DFT results

When the reaction O-[C3H9Si]* + MoO2Cl2 → O-MoO2Cl* + [C3H9Si]Cl at a full inhibitor layer of (dimethylamino)trimethylsilane (bound by SiMe3(NMe2) + H* → SiC3H9* + C2H7N; 3.4 per nm²) on amorphous InGaZnO4 surface with an OH density of 6.9 nm⁻² (simulation cell cross-section 1.16 nm²) is calculated with optB88-vdW//r²SCAN+rVV10 (remark: not checked against measurements; one patch of a glass that a learned potential made; the slab has a lower form), the energy of the transition state with respect to the separated reactants is 1.72 eV, the activation barrier from the adsorbed state is 2.13 eV, the reaction energy before product desorption, relative to the separated reactants is 1.38 eV and the reaction energy to the fully separated products, referenced to the separated reactants is -0.44 eV.
We ran r²SCAN on r²SCAN+rVV10 geometries on the reaction Si-N + HF → Si-F + H-N of one molecule with one Si-N bond in amorphous SiBCN containing 8 atomic percent hydrogen (modeled as Si28B24N54C8H10) (for a single 1.86 Å bond selected for its low transition-state energy, attacked Si coordinated by 3 N and 1 C, leaving N by 3 Si at 107° and 119° to that bond) (remark: barely checked against measurements; the glass is a bond-switching model; this glass's gap and easiest reactions may be those of defects; probably about 0.2 eV too low, to judge by coupled cluster on molecules; the attacked bond doesn't fully break) and found that its TS energy (relative to the isolated molecule and bare glass) is -0.59 eV and its activation energy Ea from the lowest-energy pre-reaction state at the bond is 0.17 eV.
We ran optB88-vdW//r²SCAN+rVV10 on the reaction N-H* + Ru(C6H6)(chd) → N-Ru(C6H6)(chd·H)* (Ru(C6H6)(chd) = (benzene)(1,3-cyclohexadiene)ruthenium) at a full inhibitor layer of acetic acid (bound by AcOH + NH2* → C2H3O2* + NH3; 4.3 per nm²), less one molecule per cell, on a-Si3N4 with 4.3 NH2/nm² and 4.3 NH/nm² (simulation cell cross-section 1.16 nm²) (remark: not checked against measurements; a spectator ligand has slipped on or left its metal; its edge-sharing tetrahedra may be unusually reactive; one patch of a glass that a learned potential made; the slab has a lower form) and found that its energy of the transition state with respect to the separated reactants is 0.88 eV, its activation barrier from the adsorbed state is 1.92 eV, its ΔETS, inhibited minus uninhibited surface, each at its best site is 0.30 eV and its reaction energy before product desorption, relative to the separated reactants is 0.06 eV.
We ran ωB97M-V//r²SCAN+rVV10 on the reaction O-[C3H9Si]* + HfCp(OMe)3 → O-Hf(C5H5)(OMe)2* + [C3H9Si]OMe (HfCp(OMe)3 = (cyclopentadienyl)trimethoxohafnium) at a full inhibitor layer of (dimethylamino)trimethylsilane (bound by SiMe3(NMe2) + H* → SiC3H9* + C2H7N; 2.8 per nm²) on amorphous SiO2 surface with an OH density of 4.1 nm⁻² (simulation cell cross-section 1.45 nm²) (remark: not checked against measurements; one patch of a glass that a learned potential made; the slab has a lower form) and found that its energy of the transition state with respect to the separated reactants is 0.48 eV, its activation barrier from the adsorbed state is 1.32 eV, its reaction energy before product desorption, relative to the separated reactants is -0.58 eV and its reaction energy to the fully separated products, referenced to the separated reactants is -0.11 eV.
We ran rev-vdW-DF2//r²SCAN+rVV10 on the reaction Ru(tmm)(CO)3 → C7H5O3Ru* + H* (by C-H scission; Ru(tmm)(CO)3 = tricarbonyl(trimethylenemethane)ruthenium) at a full inhibitor layer of isopropanol (bound by iPrOH → C3H7O* + ½ H2; 3.8 per nm²) on bare ruthenium(0001) (simulation cell cross-section 1.57 nm²) (remark: not checked against measurements) and found that its energy of the transition state with respect to the separated reactants is 0.72 eV, its activation barrier from the adsorbed state is 1.08 eV, its ΔETS, inhibited minus uninhibited surface, each at its best site is 3.75 eV and its reaction energy before product desorption, relative to the separated reactants is -0.01 eV.
We ran r²SCAN+rVV10 on the reaction RuO4 → RuO3* + O* at a full inhibitor layer of 2,2,6,6-tetramethyl-3,5-heptanedione (enol) (bound by Hthd → C11H19O2* + ½ H2; 1.3 per nm²), less one molecule per cell, on bare Cu(111) (1.48 nm² cell) (remark: not checked against measurements; the inhibitors move aside, over an unknown barrier) and found that its energy of the transition state with respect to the separated reactants is -3.09 eV, its activation barrier from the adsorbed state is 0.84 eV, its ΔETS, inhibited minus uninhibited surface, each at its best site is -0.28 eV and its reaction energy before product desorption, relative to the separated reactants is -3.40 eV.
When the reaction MoCl5 → MoCl4* + Cl* at a full inhibitor layer of methanethiol (bound by MeSH → CH3S* + ½ H2; 7.8 per nm²) on bare molybdenum(110) (simulation cell cross-section 1.54 nm²) is calculated with optB88-vdW//r²SCAN+rVV10 (remark: not checked against measurements; an unconfirmed saddle), the energy of the transition state with respect to the separated reactants is -0.83 eV.
When the reaction [C4H10O3P]H* + Hf(NMe2)4 → [C4H10O3P]Hf(NMe2)3* + HNMe2 (Hf(NMe2)4 = tetrakis(dimethylamido)hafnium) at a full inhibitor layer of butylphosphonic acid (bound by BuPO3H2 + OH* → PC4H10O3* + H2O; 4.5 per nm²) on hydroxylated monoclinic ZrO2 (-111) surface with a bridging OH density of 4.5 nm⁻² (simulation cell cross-section 1.33 nm²) is calculated with HSE06-D3(BJ)//r²SCAN+rVV10 (remark: not checked against measurements; an unconfirmed saddle; the reference layer relaxed to a lower form), the energy of the transition state with respect to the separated reactants is -0.29 eV and the activation barrier from the adsorbed state is 0.45 eV.
When the reaction Si-C + H2 → Si-H + H-C of one molecule with one Si-C bond in amorphous SiOCN containing 11 atomic percent hydrogen (modeled as Si40O40N18C10H14) (at one 1.99 Å bond picked for a low transition state, with the attacked Si bonded to 2 O, 1 N and 1 C, and the leaving C to 4 Si at angles of 101°, 109° and 119° to the bond) is calculated with r²SCAN on r²SCAN+rVV10 geometries (remark: barely checked against measurements; the glass is a bond-switching model; other bonds change too; probably about 0.2 eV too low, to judge by coupled cluster on molecules), the TS energy (relative to the isolated molecule and bare glass) is 2.00 eV and the activation energy Ea from the lowest-energy pre-reaction state at the bond is 2.05 eV.
When the reaction MoCl5 → MoCl4* + Cl* at a full inhibitor layer of hexanethiol (bound by HexSH → C6H13S* + ½ H2; 6.1 per nm²) on bare tungsten(110) (simulation cell cross-section 1.48 nm²) is calculated with rev-vdW-DF2//r²SCAN+rVV10 (remark: not checked against measurements; the inhibitors move aside, over an unknown barrier; the top may be a constrained point on the way into the layer), the energy of the transition state with respect to the separated reactants is 2.91 eV and the ΔETS, inhibited minus uninhibited surface, each at its best site is 9.05 eV.
We ran r²SCAN+rVV10 on the reaction [C4H9S]* + Hf(NMe2)4 → NMe2* + [C4H9S]Hf(NMe2)3 (Hf(NMe2)4 = tetrakis(dimethylamido)hafnium) at a full inhibitor layer of butanethiol (bound by BuSH + OH* → C4H9S* + H2O; 5.7 per nm²) on wurtzite CoO(0001) with 5.7 bridging OH per nm² (a model of cobalt's native oxide) (1.40 nm² cell) (remark: not checked against measurements; from a constrained structure, not a true saddle) and found that its energy of the transition state with respect to the separated reactants is 7.07 eV and its activation barrier from the adsorbed state is 7.64 eV.
When the reaction [C4H12NSi]* + Ru(tmm)(CO)3 → [C4H12NSi]Ru(tmm)(CO)2* + CO (Ru(tmm)(CO)3 = tricarbonyl(trimethylenemethane)ruthenium) at a full inhibitor layer of bis(dimethylamino)dimethylsilane (bound by SiMe2(NMe2)2 + H* → SiC4H12N* + C2H7N; 1.4 per nm²), less one molecule per cell, on Cu2O(100) with 5.6 bridging OH/nm² (model of native copper oxide) (simulation cell cross-section 1.43 nm²) is calculated with HSE06-D3(BJ)//r²SCAN+rVV10 (remark: not checked against measurements; an unconfirmed saddle), the energy of the transition state with respect to the separated reactants is 1.53 eV and the activation barrier from the adsorbed state is 2.31 eV.